According to PET-OMAD-S (machine-learned potential), ScBN2 (space group R3m, #160) has a lowest zone-center optical phonon frequency (negative if imaginary) of -177.9 cm⁻¹.
According to SevenNet-0 (machine-learned potential), Nb2CN (space group Imm2, #44) (+1.5% biaxial strain in the (001) plane, other dimensions held) has a strain-induced change in total energy of 11.28 meV per atom and a mean in-plane normal stress in the tension-positive convention of 10.07 GPa.
At the PBE+D3(BJ) level, SnPt3SSe7 (space group P3m1, #156) shows a calculated density of 8.540 g/cm³, an average nearest-neighbour interatomic distance of 2.556 Å, a length of lattice vector a of 3.771 Å, a c lattice constant of 20.35 Å and an avg. NN distance at the Sn site (6 neighbors) of 2.667 Å.
According to DFT (PBE), LiVF5 (space group C2/c, #15) (no spin) has an energy relative to the solution obtained from ferromagnetic initial spins of 294.5 meV per V atom.
At the rSCAN level, Ti3WC4 (space group Pm-3m, #221) shows a D(E) averaged from about 0.2 eV below to about 0.2 eV above EF of 0.307 states/eV per atom.
According to DFT (r2SCAN), Pb3Si5 (space group Pmm2) (-0.5% uniaxial strain along [100]) has a length of lattice vector a of 4.038 Å, a unit cell dimension b of 4.244 Å, a c lattice constant of 12.51 Å, a calculated density of 5.900 g/cm³, an average nearest-neighbour interatomic distance of 2.500 Å and a distance from silicon to the closest atom in its first coordination shell of 2.391 Å.
At the DFT (LDA) level, MoSiC2 (space group P-4m2, #115) (+2% biaxial strain in the (001) plane) shows a D(E) averaged from about 0.2 eV below to about 0.2 eV above EF of 0.645 states/eV per atom, a mean Fermi velocity ⟨vF⟩ of 4.024 10⁵ m/s and a mean in-plane normal stress in the tension-positive convention of 5.329 GPa.
According to RPBE, CuCrAsBr (space group R3m, #160) has a net magnetic moment μ of 0.75 μB/atom.
At the DFT (PBE) level, Na3BrI2 (space group P-3m1) shows a formation energy per atom of -1.47 eV per atom.
According to DFT (PBE), ScAl3O6 (space group Cm, #8) (+0.5% biaxial strain in the (100) plane) (remark: doubtful) has an electron band mass of 1.63 m₀.
According to DFT (LDA), alpha-Ca has a computed band gap of 0.00 eV. As measured, Ca (Fm-3m) has a band gap of 0 eV (fcc, a metal, no gap).
According to HSE06@PBE, ordered Cd0.5Mg0.5Se (space group P3m1, #156) has a computed band gap of 2.23 eV.
According to rigid-ion Morse (force field), ordered Mg2Ge0.5Si0.5O4 (space group P3m1, #156) has a bulk elastic modulus of 110 GPa.
At the DFT (PBE) level, ordered W0.5Mo0.5SSe (space group P-6m2, #187) shows an electron band mass of 0.63 m₀.
According to MS2, beta-WB (space group Cmcm, #63) (at 10 GPa) has a D(E) averaged from about 0.2 eV below to about 0.2 eV above EF of 0.382 states/eV per atom and a mean Fermi velocity ⟨vF⟩ of 6.927 10⁵ m/s.
According to DFT (PBE), Mn2Ni2N (space group Cmmm) (at 12 GPa) has a length of lattice vector a of 5.937 Å, a unit cell dimension b of 6.282 Å, a c lattice constant of 2.711 Å, a calculated density of 7.925 g/cm³, an average nearest-neighbour interatomic distance of 1.901 Å and a distance from nickel to the closest atom in its first coordination shell of 1.899 Å.
According to PET-MAD-S 1.6 (machine-learned potential), In2AsSb (space group P-4m2) has a formation energy per atom of 0.00 eV per atom.
According to PW91, HfWO5 (space group Pmn21) (remark: doubtful) has a direction-averaged hole mass mh (harmonic mean) of 3.986 m₀.
According to optB86b-vdW, HfZrSe4 (space group P-4m2) (remark: without LO-TO splitting) has a highest optical phonon frequency at Γ of 232 cm⁻¹.
According to SCAN, ordered Si0.75Ge0.25O2 (space group C2, #5) (+3.38% shear strain between [010] and [001]) has an electron band mass of 0.58 m₀.
According to DFT (PBE), ZrReFe (space group Amm2) has a formation energy per atom of -0.30 eV per atom.
According to DFT (PBEsol), LiCdCoF6 (space group P-31c) (spins alternating (0001) planes) has a computed band gap of 0.00 eV.
At the DFT (PBEsol) level, La2TiMoN4 (space group P-6m2, #187) shows a formation energy per atom of -1.18 eV per atom.
At the GW (G₀W₀@PBE) level, InBN2 (space group P3m1, #156) shows a computed band gap of 0.89 eV.
According to DFT (r2SCAN), MnFePt2 (space group Pmmm, #47) (remark: doubtful: it includes the strain energy of another functional's geometry) has a formation energy per atom of -0.54 eV per atom.
According to DFT (PBEsol), Sr2Mn2O5 (space group Pbam) (+1.5% biaxial strain in the (010) plane) (remark: not the ground state) has a net magnetic moment μ of 0.89 μB/atom.
At the DFT (PBEsol) level, Zr3Mo3Si2 (space group R32) shows a D(E) averaged from about 0.2 eV below to about 0.2 eV above EF of 1.066 states/eV per atom.
At the r2SCAN+rVV10 level, monoclinic In2Ge2O7 (+1% uniaxial strain along [001]) shows a strain-induced change in total energy of 0.580 meV per atom and a uniaxial stress σ (positive in tension) of 1.453 GPa.
According to DFT (PBEsol), a two-dimensional structure of PdPtSe2S2 (+2.25% uniaxial strain along a shortest lattice vector, other dimensions held) has a strain-induced change in total energy of 4.148 meV per atom and a uniaxial stress (tension positive) of 1.195 N/m.
According to DFT (PBEsol), cubic CsPbBr3 (space group Pm-3m, #221) (-2.4% uniaxial strain along [111], other dimensions held) (remark: without LO-TO splitting) has a highest optical phonon frequency at Γ of 104 cm⁻¹.
According to bond-order (force field), ordered Cd0.5Zn0.5Te (space group Pmn21, #31) (+2% biaxial strain in the (001) plane) has a V/N of 31.4 Å^3/atom.
According to SCAN, AgInSn (space group Imm2) (remark: doubtful: it includes the strain energy of another functional's geometry) has a formation energy per atom of 0.11 eV per atom.